Simulation summary

## ordered Hf0.5Zr0.5O2 (Pc), Al replacing Zr (Al_Zr), total magnetization (μB): 1 for q = 0, 0 for q = -1
DD-r2SCAN results
remark: the same atoms are lower as another defect; the host also self-traps holes; from an extrapolated curve; such barriers missed their lab check, and real ones can be far lower
classical barrier to hole trapping by the defect in charge state -1, from configuration-coordinate curves: 0.00 eV

## amorphous In-Ga-Zn-O (In:Ga:Zn = 1:3:6), Ga atom (bonded to 4 O; 3.41 Å from the defect) at an O vacancy holding one H (charge -1; as H on metal; the missing O was bonded to 2 Ga and 1 Zn; nearest metals Ga at 1.7 Å, Zn at 1.9 Å, Ga at 2.5 Å, Zn at 3.2 Å and Ga at 3.3 Å)
r²SCAN results
remark: such values missed their lab check; a learned potential made the glass; it may ionize in a larger cell; metals trap two of the electrons, and in HSE06 such forms are almost never as stable as charge +1
⁷¹Ga NMR quadrupolar coupling parameter C_Q: 11.4 MHz
quadrupolar asymmetry parameter ηQ: 0.77

## wurtzite AlN (P63mc), C on Al's site, net spin 1 μB at charge +2 and 0 μB at charge +1
HSE06 results
remark: such energies were too low in their lab check
vertical transition energy for radiative electron capture, initial charge state +2: 3.85 eV
vertical optical ionization energy, hole to the valence band, initial charge state +2: 1.74 eV

## GeS2 glass, reaction S-S + HBr → S-Br + H-S of one molecule with one S-S bond, minimum over the sampled bonds of this type
PBE0-D3(BJ) on r2SCAN+rVV10 geometries results
remark: the same calculation in r2SCAN+rVV10 missed its lab check on reaction energies; a learned potential made the glass
net reaction energy E_rxn (reference: molecule in vacuum and empty glass matrix, negative values favorable): -0.72 eV

## amorphous In2O3, O atom (bonded to 4 In; 2.66 Å from the defect) at an O vacancy holding one H (charge -1; as H on metal; the missing O was bonded to 3 In; nearest metals In at 1.7 Å, In at 1.9 Å, In at 2.2 Å, In at 3.3 Å and In at 3.7 Å)
r²SCAN results
remark: not checked against measurements; a learned potential made the glass; the structure isn't a minimum in HSE06; it may ionize in a larger cell; metals trap two of the electrons, and in HSE06 such forms are almost never as stable as charge +1; without the cell's charged background, about 0.2 eV higher per unit of positive charge; with the core hole its sign may differ
O 1s XPS binding energy shift (initial-state approximation) referenced to the mean of all O sites in the defect-free film: 0.01 eV
initial-state contribution to the O 1s binding energy shift, referenced to the same atom with no defect present: -0.10 eV

## HCOOH adsorbed on the (111) face of iridium with an existing adlayer of 1.9 acac/nm², 1.61 nm² cell, acac: acetylacetonate
optB88-vdW//rev-vdW-DF2 results
remark: the same calculation in rev-vdW-DF2 missed its lab check on clean surfaces
adsorbate binding energy (negative = attractive): -0.83 eV

## S diffusion along the coincidence interface of Ir(111) with two sheets of graphene, matched at 13:16 surface cells, rotated by 13.9°, graphene strained by -0.5% and -0.5%
rev-vdW-DF2 results
remark: the same calculation in r2SCAN missed its lab check; an idealized interface
activation energy for migration of the S interstitial or interstitialcy along [-101]: 0.83 eV
activation energy for migration of the S interstitial or interstitialcy along [1-21]: 0.83 eV

## HfO2/GaAs(110) with Ga_As near the interface, distance into GaAs from interface 1 of 1.1 Å, interface 1 being the upper (110) face of GaAs against HfO2, neighbours 3 Ga + 1 Hf
HISS results
remark: one site in one model; shallow levels aren't counted
thermodynamically stable charge state for EF at the GaAs valence band maximum: 0.00 e
stable defect charge state at EF = EC of GaAs: -2 e

## monoclinic ZrO2 (P21/c), interstitial C, net spin 1 μB at charge +1 and 0 μB at charge 0
HISS results
remark: one charge is never the lowest (negative U); this method missed its lab check
(+/0) level relative to the valence band maximum: 4.29 eV
(+/0) level's depth below the conduction band minimum: 1.84 eV

## P substituting for N at the 180° domain wall on (10-10) in wurtzite AlN, inversion domain boundary of zigzag IDB* type, charge state 0, wall area per defect 185 Å², wall advancing as a flat plane
PBEsol on r2SCAN+rVV10 geometries results
remark: not checked against measurements
barrier to the wall stepping through the defect in the more favourable direction: 5.453 eV
migration barrier for the domain-wall step through the defect, harder direction: 5.548 eV
overall activation energy for the domain wall to cross the defect, easier direction: 5.630 eV
highest overall energy barrier for domain-wall motion past the defect in the harder direction: 5.648 eV
domain-wall motion barrier without the defect, for the same wall area: 5.594 eV

## (H3Si)3N adsorbed on pristine Cu(100), molecularly adsorbed at 0.99 per nm²
r2SCAN+rVV10 results
remark: at best metastable, as a reacted form is lower in r2SCAN+rVV10
surface distortion energy: 0.10 eV
energy cost of distorting the adsorbate from its free geometry to its adsorbed geometry: 2.91 eV
ΔE_int of the deformed adsorbate and slab: -4.61 eV
nonlocal vdW term of the adsorption energy: -0.55 eV

## hydroxylated monoclinic HfO2(-111), with 2.3 terminal OH, 2.3 bridging OH and 2.3 H2O per nm², surface Hf atom (bonded to 6 O; 2.3 Å below the adsorbate-free surface's top heavy atom) beside intact adsorbed hexafluoroacetylacetone (enol), coverage 0.76 per nm²
HSE06 ΔSCF on r2SCAN+rVV10 geometries results
remark: its lab check passed, but had no case like this; at best metastable, as a reacted form is lower; a bond of the surface opens; less sure for a transition metal in a compound
ΔBE(Hf 4f7/2) vs. the substrate peak: 0.09 eV

## BN (F-43m), Sb migration by the interstitial mechanism, path: the lowest for long-range travel, charge -1
PBEsol results
remark: not checked against measurements
migration energy: 5.43 eV

## surface reaction N2O_ads → NO_ads + N_ads on Rh(111) with 9.9 × 10¹⁴ cm⁻² of preadsorbed CO, slab area 1.01 × 10⁻¹⁴ cm² per cell
harmonic transition-state theory on RPBE//rev-vdW-DF2 results
remark: the barrier may be too high, as the path starts above the reactants' lowest state; the barrier may be too low, as DFT didn't follow the whole path; an earlier saddle may be higher; the reactant is unbound in this method, so this means little
log10 of the forward rate constant in s⁻¹ at 200 °C: 3.7
log10 of the forward rate constant in s⁻¹ at 300 °C: 5.2
log10 of the forward rate constant in s⁻¹ at 400 °C: 6.2

## zinc-blende ZnS (F-43m), interstitial As
DD-RSH-CAM results
shortest As–S separation, defect charge +1: 2.26 Å
shortest As–S separation, defect charge 0: 2.17 Å
shortest As–S separation, defect charge -1: 2.20 Å

## a-In-Ga-O (cation ratio In:Ga = 1:5), O atom (bonded to 1 In and 2 Ga; 3.89 Å from the defect) at interstitial H (charge +1; as a hydroxyl; nearest metals Ga at 2.4 Å, Ga at 2.6 Å, Ga at 2.7 Å, In at 2.8 Å and In at 2.9 Å)
r²SCAN results
remark: not checked against measurements; a learned potential made the glass; without the cell's charged background, about 0.2 eV higher per unit of positive charge; with the core hole its sign may differ
O 1s XPS binding energy shift (initial-state approximation) referenced to the mean of all O sites in the defect-free film: 0.08 eV
initial-state contribution to the O 1s binding energy shift, referenced to the same atom with no defect present: -0.04 eV